First-principles data

r2SCAN gives a nearest-neighbor La_Hf–La_Hf pair in monoclinic HZO (space group No. 7) (alloy in an ordered configuration) (remark: the host may rearrange around La_Hf–La_Hf(+2); La_Hf–La_Hf can rearrange into a lower defect; the host may rearrange around La_Hf(+1)) a pairing energy (energy cost of separating the pair) for La_Hf^{•} + La_Hf^{•} ⇌ (La_Hf-La_Hf)^{••} of -0.06 eV.

HSE06 predicts that a nearest-neighbor S_O–Si_Zn pair in zinc oxide has a pairing energy (energy cost of separating the pair) for S_O^{×} + Si_Zn^{••} ⇌ (S_O-Si_Zn)^{••} of -0.64 eV.

HSE06 predicts that a nearest-neighbor Cl_C–V_C pair in 4H-silicon carbide (remark: Cl_C–v_C(-1) has rearranged away from the named sites) has a pairing energy (energy cost of separating the pair) for Cl_C^{×} + V_C′ ⇌ (Cl_C-V_C)′ of 2.90 eV.

HSE06 predicts that Si on Hf's site next to Ta on Hf's site in monoclinic HfO2 (space group P21/c) (remark: some electrons of Si_Hf–Ta_Hf(-2) may be the host's own; some electrons of Si_Hf(-2) may be the host's own) has a pairing energy (energy cost of separating the pair) for Si_Hf′′ + Ta_Hf^{×} ⇌ (Si_Hf-Ta_Hf)′′ of 0.11 eV.